Calculated properties

At the r2SCAN+U level, monoclinic Na$_2$CaUO$_4$ [#10] shows a net magnetic moment of 0.25 μB per atom.

At the DFT-r2SCAN level, Ca6Zn2N [P21/c] shows a net magnetic moment of 0.05 μB per atom.

At the DFT-r2SCAN level, cubic Ba$_4$CaCu$_3$O$_9$ [#223] shows a net magnetic moment of 0.00 μB per atom.

At the DFT-r2SCAN level, monoclinic MnPt$_8$Al$_2$ [#12] shows a net magnetic moment of 0.00 μB per atom.

According to DFT-r2SCAN, cubic Zr$_4$Ni$_7$Ge$_6$ [#229] has a net magnetic moment of 0.20 μB per atom.

At the DFT-r2SCAN level, TaV2PtN [P4/mmm] shows a net magnetic moment of 0.00 μB per atom.

At the DFT-r2SCAN level, orthorhombic VMoPt$_2$ [#65] shows a net magnetic moment of 0.00 μB per atom.

At the DFT-r2SCAN level, orthorhombic LaCo$_2$Cu [#59] shows a net magnetic moment of 0.00 μB per atom.

At the DFT-r2SCAN level, Sr₂ZrIrO₆ [P2₁/c] shows a net magnetic moment of 0.10 μB per atom.

According to DFT-r2SCAN, orthorhombic Nb$_6$Mn$_5$Ru [#71] has a net magnetic moment of 0.00 μB per atom.

According to r2SCAN+U, orthorhombic CaPu$_2$F$_{11}$ [#72] has a net magnetic moment of 0.50 μB per atom.

At the DFT-r2SCAN level, rhombohedral LaCo$_2$ [#160] shows a net magnetic moment of 0.00 μB per atom.

According to DFT-r2SCAN, monoclinic Ni$_6$CuZn$_2$ [#12] has a net magnetic moment of 0.21 μB per atom.

According to DFT-r2SCAN, UAs [R-3m] has a net magnetic moment of 1.41 μB per atom.

At the DFT-r2SCAN level, tetragonal LaZrCu$_2$ [#123] shows a net magnetic moment of 0.20 μB per atom.

At the r2SCAN+rVV10 level, orthorhombic CsMnSbS$_3$ [#63] shows a net magnetic moment of 0.00 μB per atom.

At the DFT-r2SCAN level, orthorhombic RaPdF$_4$ [#36] shows a net magnetic moment of 0.00 μB per atom.

According to DFT-r2SCAN, monoclinic Sc$_2$CuGe$_2$ [#12] has a net magnetic moment of 0.08 μB per atom.

At the r2SCAN+U level, KBa₂CeF₈ [I-4m2] shows a net magnetic moment of 0.08 μB per atom.

At the DFT-r2SCAN level, Cu2ZnIrO6 [R3] shows a net magnetic moment of 0.10 μB per atom.

At the DFT-r2SCAN level, Co₂NiPtN [P4/mmm] shows a net magnetic moment of 0.91 μB per atom.

According to DFT-r2SCAN, Ba5CaMg3 [P63/mcm] has a net magnetic moment of 0.10 μB per atom.

According to DFT-r2SCAN, tetragonal CoZn$_3$ [#139] has a net magnetic moment of 0.26 μB per atom.

At the DFT-r2SCAN level, VFe4Co [P4/mmm] shows a net magnetic moment of 1.74 μB per atom.

According to DFT-r2SCAN, Sc4MoSi3 [I4/mcm] has a net magnetic moment of 0.00 μB per atom.

At the r2SCAN+U level, orthorhombic Ca$_2$FeO$_4$ [#64] shows a net magnetic moment of 0.00 μB per atom.

At the DFT-r2SCAN level, cubic MnIr$_3$ [#221] shows a net magnetic moment of 0.00 μB per atom.

According to r2SCAN+rVV10, tetragonal Rb$_2$OsCl$_6$ [#139] has a net magnetic moment of 0.00 μB per atom.

At the DFT-r2SCAN level, orthorhombic Ca$_7$InN$_4$ [#55] shows a net magnetic moment of 0.00 μB per atom.

According to r2SCAN+rVV10, monoclinic KReOBr$_4$ [#12] has a net magnetic moment of 0.00 μB per atom.

According to DFT-r2SCAN, HfZrFe [C2/m] has a net magnetic moment of 0.00 μB per atom.

At the DFT-r2SCAN level, tetragonal CrMn$_2$GeN [#140] shows a net magnetic moment of 0.00 μB per atom.